First-principles data

Compound & Space group & Case & Method & Remark & Dissolution energy neglecting zero-point vibrations [eV] & Solution energy including r2SCAN zero-point energy [eV] \\
\hline
W & Im$\bar{3}$m & C at a vacancy trap site, relative to the vacancy-free host, C adjacent to 5 W, CH$_4$ as C source and H$_2$ as by-product & RPBE on rescaled r²SCAN geometries & not checked against measurements & 4.55 & 4.02 \\